When Pd₃Au (I4/mmm) is calculated with r2SCAN, the net moment is 0.2 μB per atom.
We ran r2SCAN+U on NaNp₂Cl₈ (C2/m) and found that its mean Bader basin volume (Na) is 10.1 Å³, its mean Bader basin volume (Np) is 19.3 Å³ and its mean Bader basin volume (Cl) is 33.1 Å³.
When (PH₄)(HI₂) (Cm) is calculated with r2SCAN+rVV10, the electron mass (at 19° from [101]) is 0.34 m_e, the electron mass (at 26° from c) is 1.4 m_e and the electron mass (along b) is 1.8 m_e.
When Cs2NbCl6 (Fm-3m) is calculated with r2SCAN+rVV10, the other spins edge below the valence band top is 2.49 eV and the other spins edge above the conduction band bottom is 0.44 eV.
We ran r2SCAN+rVV10 on C₇H₆S₅ (P-1) and found that its electron density of states mass is 3.1 m_e, its effective density of conduction states at 300 K is 1.4e+20 per cm³, its distance to the next conduction band is 0.10 eV, its hole mass is 4.3 m_e, its hole density of states mass is 5.6 m_e and its effective density of valence states at 300 K is 3.4e+20 per cm³.
We ran r2SCAN on MgAuGa₅ (P4/mmm) and found that its unscreened plasma energy of free electrons is 7.87 eV, its least unscreened plasma energy over polarisations is 7.75 eV, its lowest plasmon is 13.81 eV, its plasmonic quality −ε1/ε2 at 633 nm is 0.77, its sunlight absorbed by an opaque piece is 18 % and its daylight through a 10 nm film is 12 %.
When AgNp4O12 (P-1) is calculated with HSE06, the calculated least direct gap is 2.55 eV.
We ran r2SCAN on PmCu₃S₃ (R-3) (remark: 4f levels left out) and found that its calculated least direct gap is 1.58 eV.